Within HSE06 on r2SCAN geometries, a Ga atom (bonded to 4 O; 3.01 Å from the defect) at interstitial H (charge -1; as a hydroxyl; nearest metals Zn at 2.3 Å, Ga at 2.3 Å, In at 2.5 Å, Ga at 2.8 Å and Ga at 3.0 Å) in In-Ga-Zn oxide (amorphous, 1:4:1 metal atomic ratio) (remark: such values missed their lab check; a learned potential made the glass; metals trap two of the electrons, and in HSE06 such forms are almost never as stable as charge +1) is found to have a NQCC C_Q for Ga-71 of 15.4 MHz.

A Ga atom (neighbours O at 1.81, 1.85, 1.87 and 1.88 Å; nearest metal Ga at 2.81 Å; 2.11 Å from the defect) at an O vacancy (charge +2; the missing O was bonded to 3 Ga; nearest metals Ga at 2.1 Å, Ga at 2.2 Å, Ga at 3.0 Å, Ga at 3.1 Å and Ga at 3.3 Å) in amorphous form of Ga2O3 was studied in DFT-r2SCAN (remark: such values missed their lab check; a learned potential made the glass), where its NQCC C_Q for Ga-71 equals -17.1 MHz and its asymmetry parameter of the nuclear quadrupole interaction equals 0.82.

A Ga atom (with a share of the trapped electrons; neighbours O at 1.85, 1.89 and 2.01 Å; nearest metal Ga at 2.41 Å; 2.44 Å from the defect) at interstitial H (charge -1; as a hydroxyl; nearest metals Ga at 2.4 Å, Ga at 2.5 Å, Ga at 2.6 Å, Ga at 3.1 Å and Ga at 3.2 Å) in non-crystalline Ga-Zn oxide of metal composition Ga:Zn = 5:1 was studied in LAK on r2SCAN geometries (remark: such values missed their lab check; a learned potential made the glass; metals trap two of the electrons; includes a lasting rearrangement of the glass), where its NQCC C_Q for Ga-71 equals -33.8 MHz and its asymmetry parameter of the nuclear quadrupole interaction equals 0.77.

Within DFT-r2SCAN, a Ga atom (bonded to 4 O; 2.71 Å from the defect) at interstitial H (charge -1; as H on metal; nearest metals Ga at 1.7 Å, Ga at 1.8 Å, Ga at 2.7 Å, Ga at 3.2 Å and Ga at 3.2 Å) in non-crystalline In-Ga oxide of metal composition In:Ga = 1:5 (remark: such values missed their lab check; a learned potential made the glass; usually not the lowest form at this charge; the sign means little, as η is near 1) is found to have a NQCC C_Q for Ga-71 of 11.9 MHz and an asymmetry parameter of the nuclear quadrupole interaction of 0.93.

A Ga atom (bonded to 5 O; to 4 O without the defect; 3.72 Å from the defect) at an O vacancy with one H 2.3 Å away (charge -1; as H on metal; the missing O was bonded to 1 In and 3 Ga; the metals nearest to the vacant site are Ga at 1.6 Å, Ga at 1.7 Å, Ga at 2.3 Å, In at 2.7 Å and Ga at 3.3 Å) in non-crystalline In-Ga oxide of metal composition In:Ga = 1:2 was studied in LAK on r2SCAN geometries (remark: such values missed their lab check; a learned potential made the glass; metals trap two of the electrons, and in HSE06 such forms are almost never as stable as charge +1), where its NQCC C_Q for Ga-71 equals -7.2 MHz.

Within LAK on r2SCAN geometries, a Ga atom (bonded to 4 O; 3.21 Å from the defect) at an O vacancy holding two H (charge +2; as one H on metal and a hydroxyl; the missing O was bonded to 1 Ga and 2 Zn; nearest metals Ga at 1.9 Å, Zn at 2.0 Å, Zn at 2.5 Å, Ga at 3.3 Å and Zn at 3.4 Å) in In-Ga-Zn oxide (amorphous, 1:1:2 metal atomic ratio) (remark: such values missed their lab check; a learned potential made the glass) is found to have a NQCC C_Q for Ga-71 of -5.1 MHz.

A Ga atom (bonded to 4 O; 3.34 Å from the defect) at interstitial H (charge +1; as a hydroxyl; nearest metals Ga at 2.4 Å, Ga at 2.4 Å, Ga at 2.6 Å, Ga at 2.9 Å and Ga at 2.9 Å) in non-crystalline Ga-Zn oxide of metal composition Ga:Zn = 2:1 was studied in HSE06 on r2SCAN geometries (remark: such values missed their lab check; a learned potential made the glass; includes a lasting rearrangement of the glass), where its NQCC C_Q for Ga-71 equals -18.4 MHz.

A Ga atom (bonded to 5 O; to 6 O without the defect; 2.13 Å from the defect) at an O vacancy (charge 0; the missing O was bonded to 2 In and 1 Ga; nearest metals In at 1.9 Å, In at 2.1 Å, Ga at 2.1 Å, In at 3.4 Å and In at 3.5 Å) in non-crystalline In-Ga oxide of metal composition In:Ga = 3:1 was studied in DFT-r2SCAN (remark: such values missed their lab check; a learned potential made the glass; it may ionize in a larger cell), where its NQCC C_Q for Ga-71 equals -22.0 MHz and its asymmetry parameter of the nuclear quadrupole interaction equals 0.58.

A Ga atom (bonded to 4 O at 1.79 to 1.93 Å) in In-Ga-Zn oxide (amorphous, 3:2:1 metal atomic ratio) (quenched, defect-free, sample ID 6) was studied in HSE06 on r2SCAN geometries (remark: such values missed their lab check; a learned potential made the glass), where its NQCC C_Q for Ga-71 equals 21.8 MHz.

A Ga atom (bonded to 4 O at 1.82 to 1.87 Å) (the 3rd highest in coupling of 3 such) in In-Ga-Zn oxide (amorphous, 4:1:1 metal atomic ratio) (quenched, defect-free, sample ID 5) was studied in DFT-r2SCAN (remark: such values missed their lab check; a learned potential made the glass), where its NQCC C_Q for Ga-71 equals -14.8 MHz and its asymmetry parameter of the nuclear quadrupole interaction equals 0.66.

A Ga atom (bonded to 4 O; 3.06 Å from the defect) at interstitial H (charge +1; as a hydroxyl; nearest metals In at 2.6 Å, Zn at 2.7 Å, In at 2.8 Å, In at 2.8 Å and Ga at 2.9 Å) in In-Ga-Zn oxide (amorphous, 5:1:6 metal atomic ratio) was studied in HSE06 on r2SCAN geometries (remark: such values missed their lab check; a learned potential made the glass), where its NQCC C_Q for Ga-71 equals -17.3 MHz.

A Ga atom (bonded to 4 O; 3.05 Å from the defect) at an O vacancy (charge +2; the missing O was bonded to 2 Ga and 1 Zn; nearest metals Ga at 3.0 Å, Zn at 3.0 Å, Ga at 3.0 Å, Ga at 3.0 Å and Ga at 3.7 Å) in amorphous Ga-Zn oxide (Ga:Zn = 1:1) was studied in LAK on r2SCAN geometries (remark: such values missed their lab check; a learned potential made the glass; includes a lasting rearrangement of the glass; the sign means little, as η is near 1), where its NQCC C_Q for Ga-71 equals 24.7 MHz.